{"formula": "cubic barium dysprosium rhenium oxide Ba2DyReO6", "sg": "Fm-3m", "xc": "r²SCAN, Reuss's bound at 300 K", "r2SCAN Reuss-averaged bulk modulus at 300 K [GPa]": 149.9}
{"formula": "orthorhombic PtGeS", "sg": "Pca21", "xc": "r²SCAN, Reuss's bound at 300 K", "r2SCAN Reuss-averaged bulk modulus at 300 K [GPa]": 141.9}